Relaxed structures from a DFT study of interstitial Cl at the 90° Shockley partial in Ge (Fd-3m)

They can include metastable forms and reference structures, such as a clean host or a free molecule. Learned potentials proposed many of the starting structures, and made any amorphous part.

The defect in the dipole's cell (ClGe576, charge -1), relaxed in r2SCAN:
577
Lattice="19.6666 -19.7399 -0.006 21.9507 19.7399 -0.0039 0 0 16.0607" pbc="T T T"
Ge 17.289 -16.015 0.049
Ge 17.187 -13.551 0.021
Ge 24.107 -13.562 0.034
Ge 19.499 -12.735 0.023
Ge 26.372 -12.694 0.032
Ge 12.458 -10.271 0.014
Ge 7.8 -6.946 0.04
Ge 10.13 -6.039 0.037
Ge 36.922 2.907 0.045
Ge 32.091 6.052 -0.003
Ge 34.418 6.968 0.015
Ge 27.415 9.456 -0.001
Ge 29.755 10.289 0.015
Ge 15.824 12.72 0.018
Ge 22.712 12.744 0.024
Ge 18.096 13.576 0.023
Ge 25.025 13.566 0.035
Ge 21.943 -16.856 0.074
Ge 10.12 -3.517 0.063
Ge 5.279 -2.869 0.095
Ge 39.6 -0.407 0.115
Ge 37.224 0.442 0.145
Ge 9.042 3.03 0.114
Ge 4.545 3.727 0.087
Ge 17.996 16.031 0.058
Ge 24.924 16.027 0.07
Ge 20.268 16.871 0.066
Ge 33.124 -3.099 0.151
Ge 4.953 -0.408 0.242
Ge 2.604 0.425 0.159
Ge 9.493 0.653 0.539
Ge 32.517 -0.975 1.225
Ge 11.862 0.671 1.496
Ge 30.122 -0.739 1.757
Ge 16.439 -0.412 1.784
Ge 27.502 -3.809 1.94
Ge 20.766 -3.7 1.927
Ge 13.725 -3.626 1.901
Ge 29.794 -3.131 1.944
Ge 16.125 -2.861 1.905
Ge 23.098 -2.861 1.931
Ge 23.389 -0.408 1.888
Ge 18.795 0.416 1.862
Ge 25.751 0.414 1.871
Ge 19.097 2.868 1.909
Ge 26.081 2.865 1.926
Ge 12.309 3.052 1.869
Ge 28.492 3.625 1.926
Ge 21.431 3.709 1.927
Ge 14.621 3.759 1.889
Ge 14.679 6.198 1.933
Ge 16.978 7.005 1.949
Ge 10.121 7.101 1.949
Ge 13.67 -13.578 2.035
Ge 20.664 -13.565 2.036
Ge 15.998 -12.742 2.026
Ge 22.955 -12.739 2.036
Ge 15.97 -10.269 1.997
Ge 22.907 -10.287 2
Ge 29.772 -10.226 1.956
Ge 18.299 -9.453 1.992
Ge 25.194 -9.454 1.996
Ge 11.288 -9.419 2.025
Ge 32.072 -7.086 1.963
Ge 18.33 -6.987 1.958
Ge 25.197 -7.017 1.967
Ge 11.301 -6.91 2.033
Ge 20.658 -6.163 1.958
Ge 27.491 -6.231 1.955
Ge 13.659 -6.111 1.954
Ge 28.552 6.113 1.968
Ge 21.543 6.171 1.957
Ge 30.914 6.912 2.008
Ge 23.875 6.996 1.968
Ge 30.922 9.425 2.02
Ge 16.997 9.452 1.982
Ge 23.908 9.461 1.998
Ge 12.427 10.24 1.962
Ge 19.29 10.288 1.992
Ge 26.239 10.279 2.008
Ge 19.25 12.744 2.024
Ge 26.214 12.752 2.038
Ge 21.545 13.572 2.033
Ge 18.485 -16.846 2.063
Ge 20.775 -16.02 2.071
Ge 34.361 -6.283 2.055
Ge 6.588 -6.145 2.052
Ge 34.309 -3.865 2.125
Ge 6.51 -3.67 2.09
Ge 36.519 -2.895 2.077
Ge 8.827 -2.767 2.108
Ge 1.482 -0.417 2.146
Ge 40.754 0.431 2.107
Ge 33.377 2.784 2.056
Ge 5.693 2.896 2.105
Ge 35.701 3.686 2.058
Ge 7.913 3.826 2.109
Ge 7.852 6.256 2.052
Ge 21.441 16.029 2.066
Ge 23.733 16.857 2.08
Ge 36.18 -0.437 2.205
Ge 6.061 0.445 2.275
Ge 8.437 -0.324 2.473
Ge 33.856 0.395 2.652
Ge 12.925 -0.309 3.58
Ge 29.25 0.286 3.843
Ge 15.319 0.428 3.761
Ge 17.275 -3.697 3.919
Ge 24.199 -3.692 3.95
Ge 19.633 -2.872 3.929
Ge 26.513 -2.874 3.947
Ge 12.555 -2.758 3.898
Ge 19.92 -0.418 3.874
Ge 26.853 -0.424 3.876
Ge 22.275 0.425 3.898
Ge 29.644 2.753 3.935
Ge 15.668 2.874 3.889
Ge 22.568 2.88 3.93
Ge 17.986 3.702 3.916
Ge 24.932 3.7 3.939
Ge 11.261 3.934 3.902
Ge 11.264 6.335 3.944
Ge 13.577 7.04 3.946
Ge 17.193 -13.554 4.038
Ge 24.109 -13.559 4.05
Ge 19.503 -12.734 4.037
Ge 26.375 -12.689 4.049
Ge 12.453 -10.281 4.031
Ge 19.463 -10.273 4.005
Ge 26.339 -10.256 4.008
Ge 14.792 -9.446 4.001
Ge 21.772 -9.447 4.002
Ge 28.629 -9.442 3.969
Ge 14.821 -6.962 3.966
Ge 21.797 -6.987 3.972
Ge 28.625 -7.024 3.966
Ge 30.942 -6.315 3.97
Ge 17.173 -6.163 3.96
Ge 24.105 -6.151 3.972
Ge 30.935 -3.913 3.962
Ge 32.091 3.522 4.042
Ge 32.076 6.046 4.034
Ge 18.09 6.161 3.953
Ge 25.033 6.168 3.97
Ge 20.402 6.997 3.965
Ge 27.39 6.964 3.981
Ge 34.409 6.955 4.038
Ge 13.576 9.459 3.97
Ge 20.433 9.458 3.997
Ge 27.416 9.451 4.01
Ge 15.874 10.252 4.007
Ge 22.745 10.284 4.006
Ge 29.754 10.289 4.028
Ge 22.711 12.746 4.037
Ge 18.107 13.563 4.041
Ge 25.023 13.568 4.047
Ge 21.943 -16.855 4.087
Ge 17.302 -16.014 4.066
Ge 7.798 -6.946 4.053
Ge 10.129 -6.039 4.053
Ge 10.118 -3.517 4.077
Ge 33.172 -3.008 4.124
Ge 5.278 -2.868 4.107
Ge 39.684 -0.412 4.128
Ge 36.95 2.883 4.066
Ge 9.043 3.029 4.128
Ge 4.544 3.728 4.101
Ge 15.845 12.679 4.057
Ge 18.013 16.015 4.08
Ge 24.923 16.029 4.083
Ge 20.284 16.862 4.082
Ge 2.598 0.424 4.165
Ge 37.353 0.428 4.153
Ge 4.948 -0.407 4.251
Ge 9.492 0.652 4.554
Ge 32.771 -0.62 4.654
Ge 11.861 0.67 5.512
Ge 30.43 -0.62 5.781
Ge 16.438 -0.412 5.793
Ge 20.763 -3.699 5.943
Ge 13.724 -3.626 5.914
Ge 16.125 -2.861 5.918
Ge 23.39 -0.407 5.907
Ge 18.794 0.418 5.867
Ge 25.753 0.41 5.901
Ge 19.097 2.871 5.921
Ge 26.076 2.862 5.945
Ge 12.309 3.05 5.885
Ge 21.432 3.71 5.937
Ge 14.621 3.757 5.904
Ge 14.68 6.196 5.948
Ge 13.684 -13.578 6.048
Ge 16.006 -12.737 6.04
Ge 15.974 -10.266 6.012
Ge 22.92 -10.272 6.014
Ge 29.776 -10.224 5.972
Ge 11.286 -9.419 6.04
Ge 18.301 -9.45 6.007
Ge 25.21 -9.429 6.011
Ge 32.08 -7.083 5.986
Ge 18.33 -6.985 5.973
Ge 25.229 -6.983 5.982
Ge 11.3 -6.91 6.047
Ge 20.657 -6.161 5.974
Ge 27.528 -6.172 5.97
Ge 13.658 -6.111 5.968
Ge 27.595 -3.73 5.956
Ge 29.911 -3.011 5.958
Ge 23.092 -2.859 5.951
Ge 28.484 3.62 5.955
Ge 28.547 6.11 5.988
Ge 21.543 6.172 5.969
Ge 30.904 6.923 6.031
Ge 16.982 6.994 5.971
Ge 23.875 6.996 5.979
Ge 10.123 7.102 5.964
Ge 17.004 9.436 6.009
Ge 30.918 9.432 6.036
Ge 23.907 9.462 6.01
Ge 12.432 10.242 5.98
Ge 19.294 10.284 6.011
Ge 26.237 10.28 6.019
Ge 19.256 12.739 6.045
Ge 18.496 -16.846 6.081
Ge 20.783 -16.014 6.087
Ge 20.672 -13.558 6.05
Ge 22.963 -12.728 6.05
Ge 34.359 -6.251 6.052
Ge 6.585 -6.142 6.064
Ge 34.304 -3.825 6.109
Ge 6.507 -3.668 6.103
Ge 36.533 -2.894 6.083
Ge 8.825 -2.766 6.122
Ge 40.789 0.433 6.134
Ge 33.412 2.773 6.067
Ge 5.694 2.896 6.119
Ge 35.717 3.691 6.062
Ge 7.914 3.826 6.123
Ge 7.854 6.257 6.067
Ge 26.212 12.753 6.05
Ge 21.55 13.568 6.052
Ge 21.449 16.024 6.085
Ge 23.739 16.856 6.098
Ge 1.505 -0.417 6.169
Ge 36.274 -0.43 6.168
Ge 6.056 0.444 6.288
Ge 8.433 -0.324 6.486
Ge 33.961 0.373 6.473
Ge 12.927 -0.308 7.596
Ge 15.323 0.428 7.777
Ge 17.272 -3.696 7.933
Ge 19.629 -2.872 7.943
Ge 12.555 -2.758 7.913
Ge 19.907 -0.417 7.883
Ge 26.893 -0.408 7.899
Ge 29.318 0.281 7.871
Ge 22.253 0.428 7.902
Ge 15.67 2.874 7.904
Ge 22.56 2.881 7.944
Ge 17.988 3.698 7.935
Ge 11.259 3.933 7.917
Ge 12.456 -10.28 8.043
Ge 19.466 -10.27 8.019
Ge 26.343 -10.251 8.021
Ge 14.793 -9.444 8.014
Ge 21.776 -9.443 8.016
Ge 28.632 -9.434 7.981
Ge 14.821 -6.961 7.98
Ge 21.803 -6.983 7.985
Ge 28.632 -7.015 7.978
Ge 30.944 -6.293 7.983
Ge 17.172 -6.162 7.974
Ge 24.111 -6.144 7.984
Ge 30.966 -3.888 7.98
Ge 24.215 -3.686 7.957
Ge 26.53 -2.852 7.954
Ge 29.647 2.755 7.962
Ge 32.092 3.527 8.03
Ge 24.923 3.704 7.952
Ge 32.08 6.047 8.038
Ge 18.093 6.158 7.976
Ge 25.028 6.171 7.984
Ge 11.264 6.335 7.958
Ge 13.579 7.037 7.96
Ge 20.405 6.994 7.983
Ge 27.381 6.973 7.993
Ge 34.412 6.957 8.046
Ge 13.58 9.455 7.983
Ge 20.435 9.454 8.015
Ge 27.411 9.457 8.023
Ge 15.871 10.266 8.017
Ge 22.747 10.281 8.024
Ge 29.748 10.302 8.038
Ge 21.951 -16.853 8.102
Ge 17.304 -16.014 8.079
Ge 17.198 -13.553 8.051
Ge 24.113 -13.555 8.064
Ge 19.506 -12.731 8.051
Ge 26.378 -12.685 8.063
Ge 7.795 -6.938 8.066
Ge 10.128 -6.036 8.066
Ge 10.117 -3.515 8.092
Ge 33.196 -2.969 8.106
Ge 5.28 -2.869 8.126
Ge 39.697 -0.41 8.144
Ge 36.953 2.878 8.074
Ge 9.041 3.029 8.144
Ge 4.551 3.731 8.116
Ge 15.838 12.699 8.06
Ge 22.713 12.743 8.056
Ge 18.107 13.566 8.056
Ge 25.025 13.565 8.065
Ge 18.015 16.017 8.09
Ge 24.925 16.026 8.101
Ge 20.287 16.862 8.096
Ge 2.611 0.426 8.189
Ge 37.369 0.423 8.158
Ge 32.684 -0.575 8.332
Ge 4.957 -0.408 8.272
Ge 9.488 0.651 8.57
Ge 11.86 0.669 9.527
Ge 16.442 -0.411 9.811
Ge 13.725 -3.624 9.93
Ge 16.125 -2.86 9.934
Ge 30.438 -0.606 9.887
Ge 23.359 -0.404 9.91
Ge 18.799 0.415 9.887
Ge 25.708 0.417 9.884
Ge 19.098 2.867 9.939
Ge 12.309 3.05 9.9
Ge 14.621 3.757 9.92
Ge 15.976 -10.263 10.025
Ge 22.92 -10.274 10.028
Ge 29.777 -10.222 9.983
Ge 18.303 -9.448 10.02
Ge 25.208 -9.431 10.024
Ge 32.084 -7.086 9.988
Ge 18.331 -6.984 9.986
Ge 25.225 -6.988 9.994
Ge 20.658 -6.16 9.986
Ge 27.521 -6.176 9.981
Ge 13.659 -6.108 9.982
Ge 20.765 -3.699 9.954
Ge 27.59 -3.738 9.96
Ge 29.893 -2.998 9.964
Ge 23.094 -2.858 9.957
Ge 33.405 2.769 10.032
Ge 26.068 2.867 9.957
Ge 28.471 3.646 9.957
Ge 21.431 3.708 9.955
Ge 28.541 6.129 9.998
Ge 14.68 6.197 9.964
Ge 21.544 6.17 9.988
Ge 30.896 6.947 10.021
Ge 16.979 7.005 9.987
Ge 23.876 6.995 9.998
Ge 10.123 7.104 9.977
Ge 30.915 9.448 10.041
Ge 16.997 9.453 10.026
Ge 23.908 9.46 10.029
Ge 12.434 10.241 9.989
Ge 19.292 10.285 10.027
Ge 26.238 10.278 10.038
Ge 18.505 -16.844 10.089
Ge 20.79 -16.013 10.1
Ge 13.685 -13.576 10.058
Ge 20.674 -13.557 10.065
Ge 16.007 -12.734 10.051
Ge 22.964 -12.728 10.065
Ge 11.288 -9.413 10.05
Ge 11.302 -6.906 10.061
Ge 34.356 -6.236 10.061
Ge 6.586 -6.143 10.084
Ge 34.302 -3.81 10.096
Ge 6.508 -3.669 10.123
Ge 36.53 -2.883 10.09
Ge 8.826 -2.766 10.14
Ge 36.236 -0.421 10.15
Ge 40.797 0.435 10.149
Ge 5.693 2.896 10.137
Ge 35.711 3.692 10.063
Ge 7.913 3.826 10.14
Ge 7.853 6.257 10.082
Ge 19.253 12.739 10.06
Ge 26.213 12.752 10.069
Ge 21.548 13.568 10.069
Ge 21.445 16.024 10.1
Ge 23.737 16.856 10.114
Ge 1.509 -0.417 10.188
Ge 33.876 0.326 10.238
Ge 6.055 0.444 10.311
Ge 8.433 -0.324 10.507
Ge 12.928 -0.309 11.611
Ge 29.091 0.333 11.753
Ge 15.324 0.427 11.793
Ge 17.274 -3.695 11.948
Ge 12.556 -2.758 11.929
Ge 19.912 -0.418 11.906
Ge 26.756 -0.423 11.905
Ge 22.259 0.427 11.927
Ge 15.669 2.873 11.92
Ge 17.988 3.699 11.948
Ge 11.261 3.935 11.932
Ge 19.466 -10.269 12.033
Ge 26.336 -10.259 12.035
Ge 14.796 -9.44 12.027
Ge 21.774 -9.446 12.03
Ge 28.624 -9.447 11.993
Ge 14.822 -6.957 11.994
Ge 21.797 -6.987 11.999
Ge 28.619 -7.031 11.987
Ge 30.934 -6.333 11.989
Ge 17.175 -6.16 11.988
Ge 24.103 -6.152 11.997
Ge 30.934 -3.94 11.962
Ge 24.2 -3.696 11.97
Ge 19.632 -2.873 11.957
Ge 26.513 -2.877 11.961
Ge 29.609 2.769 11.966
Ge 22.561 2.88 11.962
Ge 32.066 3.58 11.965
Ge 24.923 3.703 11.969
Ge 32.065 6.086 12.025
Ge 18.092 6.158 11.988
Ge 25.031 6.17 12.003
Ge 11.265 6.337 11.972
Ge 13.58 7.041 11.976
Ge 20.404 6.995 11.999
Ge 27.385 6.973 12.013
Ge 13.578 9.461 11.998
Ge 20.434 9.456 12.031
Ge 27.414 9.456 12.043
Ge 15.864 10.286 12.039
Ge 22.747 10.282 12.041
Ge 21.943 -16.855 12.122
Ge 17.318 -16.007 12.085
Ge 24.108 -13.56 12.08
Ge 17.199 -13.546 12.063
Ge 19.508 -12.729 12.065
Ge 26.373 -12.691 12.078
Ge 12.456 -10.272 12.054
Ge 7.799 -6.943 12.085
Ge 10.13 -6.038 12.083
Ge 10.119 -3.516 12.109
Ge 33.142 -2.978 12.075
Ge 5.278 -2.869 12.144
Ge 32.465 -0.618 12.084
Ge 39.688 -0.408 12.15
Ge 37.357 0.433 12.137
Ge 36.969 2.896 12.068
Ge 4.544 3.728 12.134
Ge 34.412 6.968 12.051
Ge 29.753 10.294 12.058
Ge 15.823 12.727 12.083
Ge 22.712 12.745 12.073
Ge 18.102 13.57 12.07
Ge 25.024 13.566 12.082
Ge 18.006 16.021 12.095
Ge 24.922 16.028 12.118
Ge 20.28 16.864 12.111
Ge 2.596 0.423 12.215
Ge 9.043 3.03 12.159
Ge 4.948 -0.408 12.295
Ge 9.493 0.652 12.585
Ge 11.863 0.671 13.542
Ge 30.25 -0.643 13.646
Ge 33.979 0.498 13.618
Ge 16.44 -0.412 13.828
Ge 13.726 -3.626 13.946
Ge 29.871 -3.039 13.941
Ge 16.127 -2.861 13.95
Ge 23.357 -0.406 13.945
Ge 18.797 0.415 13.905
Ge 25.703 0.421 13.934
Ge 33.451 2.948 13.926
Ge 12.309 3.052 13.915
Ge 14.621 3.758 13.935
Ge 22.912 -10.281 14.044
Ge 15.984 -10.245 14.039
Ge 29.776 -10.221 13.998
Ge 18.309 -9.439 14.036
Ge 25.2 -9.442 14.039
Ge 32.077 -7.081 14.006
Ge 18.333 -6.978 14.002
Ge 25.212 -7 14.008
Ge 20.66 -6.159 14.002
Ge 27.51 -6.2 13.993
Ge 13.66 -6.111 13.999
Ge 27.567 -3.765 13.971
Ge 20.762 -3.698 13.971
Ge 23.09 -2.861 13.973
Ge 19.097 2.867 13.954
Ge 26.066 2.869 13.978
Ge 28.473 3.638 13.986
Ge 21.431 3.708 13.972
Ge 28.545 6.123 14.02
Ge 14.679 6.198 13.979
Ge 21.544 6.17 14.003
Ge 16.979 7.003 13.999
Ge 23.875 6.995 14.013
Ge 10.124 7.105 13.992
Ge 16.998 9.449 14.034
Ge 23.909 9.461 14.044
Ge 12.434 10.243 14.008
Ge 19.29 10.288 14.042
Ge 18.484 -16.845 14.112
Ge 20.775 -16.018 14.12
Ge 20.665 -13.562 14.082
Ge 13.701 -13.523 14.07
Ge 16.023 -12.71 14.065
Ge 22.956 -12.735 14.081
Ge 11.289 -9.418 14.068
Ge 11.302 -6.909 14.078
Ge 34.332 -6.182 14.085
Ge 6.588 -6.145 14.099
Ge 6.51 -3.67 14.137
Ge 34.26 -3.722 14.109
Ge 36.521 -2.881 14.099
Ge 36.236 -0.421 14.141
Ge 35.772 3.761 14.057
Ge 7.854 6.258 14.097
Ge 30.906 6.925 14.051
Ge 30.92 9.434 14.064
Ge 26.239 10.28 14.054
Ge 19.25 12.745 14.074
Ge 26.214 12.752 14.085
Ge 21.545 13.572 14.084
Ge 21.439 16.029 14.117
Ge 23.731 16.857 14.132
Ge 8.828 -2.767 14.155
Ge 1.479 -0.417 14.214
Ge 40.748 0.431 14.18
Ge 5.694 2.896 14.152
Ge 7.915 3.827 14.154
Ge 6.061 0.445 14.324
Ge 8.437 -0.324 14.52
Cl 32.577 0.48 15.546
Ge 12.928 -0.309 15.627
Ge 29.247 0.281 15.759
Ge 15.323 0.427 15.809
Ge 12.557 -2.759 15.944
Ge 19.908 -0.418 15.926
Ge 26.851 -0.433 15.907
Ge 15.669 2.874 15.935
Ge 11.26 3.936 15.947
Ge 19.461 -10.273 16.05
Ge 28.621 -9.456 16.01
Ge 14.798 -9.441 16.045
Ge 21.77 -9.449 16.047
Ge 14.823 -6.958 16.012
Ge 21.795 -6.989 16.015
Ge 28.607 -7.042 16.005
Ge 30.919 -6.333 16.004
Ge 17.175 -6.161 16.005
Ge 24.103 -6.155 16.013
Ge 30.878 -3.934 15.989
Ge 17.275 -3.696 15.966
Ge 24.198 -3.696 15.983
Ge 19.632 -2.873 15.976
Ge 26.514 -2.883 15.974
Ge 22.254 0.428 15.952
Ge 29.658 2.75 15.971
Ge 22.561 2.882 15.98
Ge 32.128 3.523 16.021
Ge 17.987 3.699 15.963
Ge 24.923 3.705 15.989
Ge 18.092 6.158 16.001
Ge 25.031 6.172 16.019
Ge 11.264 6.337 15.988
Ge 13.578 7.04 15.991
Ge 20.403 6.995 16.013
Ge 27.385 6.972 16.03
Ge 13.576 9.459 16.015
Ge 20.434 9.456 16.044
Ge 15.863 10.281 16.039
Ge 26.332 -10.264 16.051
Ge 22.746 10.283 16.054
